Calculations on the tetragonal Pt3Ge (101)/tetragonal SnO2 (101) interface with r2SCAN+rVV10 yield a shortest interatomic distance across the interface of 1.84 Å and an interfacial dipole energy of -0.985 eV.

Calculations on Fe (110) on a TiO2 (110) (brookite type) substrate with r2SCAN+rVV10 yield an interfacial separation of 1.46 Å.

With r2SCAN+rVV10 with HSE06 band edges, we obtain for Fm-3m SrF2(110) on Cmc21 K2S3(100), fit 2 a valence band offset ΔE_v (positive if lower in K2S3) of -4.29 eV and a conduction band offset ΔE_c (positive if lower in K2S3) of 2.41 eV.

Calculations on tetragonal Sr2TiO4 (001) with a cubic AgCl (100) overlayer with r2SCAN+rVV10 with HSE06 band edges yield a valence band offset ΔE_v (positive if lower in Sr2TiO4) of 0.944 eV and a conduction band offset ΔE_c (positive if lower in Sr2TiO4) of -0.231 eV.

With DFT-PBEsol, we obtain for IrNb2B2 (space group Cmmm, orthorhombic) a modulus of rigidity of 161 GPa and a Young's modulus of 409 GPa.

With dielectric-dependent PBE0, we obtain for an amorphous Al0.8Ba0.2O0.85N0.37 gate dielectric on GaN (remark: a learned potential made the glass) a calculated gate dielectric bandgap of 4.73 eV.

With r2SCAN+rVV10 with HSE06 band edges, we obtain for tetragonal CuInSe2 (110) with a cubic SrS (100) overlayer a valence band offset ΔE_v (positive if lower in CuInSe2) of -0.650 eV and a conduction band offset ΔE_c (positive if lower in CuInSe2) of 2.02 eV.

With r2SCAN+rVV10, we obtain for the cubic TiN (100)/cubic NaBr (100) interface a shortest interatomic distance across the interface of 3.14 Å and an interfacial dipole energy of 0.664 eV.

Calculations on the rhombohedral CdCl2 (0001)/tetragonal AgGaTe2 (101) interface with r2SCAN+rVV10 yield a work of separation W_sep of 0.152 J m⁻², a shortest interatomic distance across the interface of 3.49 Å and an interfacial dipole energy of -0.0436 eV.

With r2SCAN+rVV10, we obtain for the cubic TaC (100)/W (100) [Im-3m] interface a work of separation W_sep of 6.53 J m⁻², a shortest interatomic distance across the interface of 2.07 Å and a work function difference (TaC minus W) of -0.579 eV.

With r2SCAN+rVV10, we obtain for Fm-3m Cu(111) on P63/mmc Ti2InN(0001) a work of separation W_sep of 4.28 J m⁻², a shortest interatomic distance across the interface of 2.41 Å and a work function difference (Cu minus Ti2InN) of 0.0147 eV.

With r2SCAN+rVV10 with HSE06 band edges, we obtain for Fm-3m CaF2(111) on I4/mmm Bi2O2Se(101) a valence band offset ΔE_v (positive if lower in Bi2O2Se) of -5.07 eV and a conduction band offset ΔE_c (positive if lower in Bi2O2Se) of 3.47 eV.

With r2SCAN+rVV10, we obtain for the trigonal La2O2S (0001)/orthorhombic Au2O3 (010) interface a work of separation W_sep of 1.69 J m⁻², a shortest interatomic distance across the interface of 2.01 Å and an interfacial dipole energy of -1.57 eV.

Calculations on the (201) surface of Sr2BeSi2O7 (space group P-421m) (against: Si) with band alignment in DD-RSH-CAM (as a correction to r2SCAN) (remark: about 1.1 eV less on a face of like energy) yield a barrier for holes from silicon by DD-RSH-CAM of 4.10 eV.

Calculations on the junction between In0.3125Ga0.6875As0.25Sb0.75 and Al0.75Ga0.25Sb, coherently strained to (001)-oriented GaSb with HSE06 + spin-orbit coupling yield a conduction band offset ΔE_c (positive if lower in In0.3125Ga0.6875As0.25Sb0.75) of 0.802 eV, a valence band offset ΔE_v (positive if lower in Al0.75Ga0.25Sb) of 0.235 eV, a calculated bandgap of In0.3125Ga0.6875As0.25Sb0.75 of 0.313 eV and a calculated bandgap of Al0.75Ga0.25Sb of 1.35 eV.

With r2SCAN+rVV10, we obtain for the cubic InSb (110)/rhombohedral InF3 (01-12) interface a work of separation W_sep of 0.746 J m⁻², a shortest interatomic distance across the interface of 2.06 Å and an interfacial dipole energy of -1.01 eV.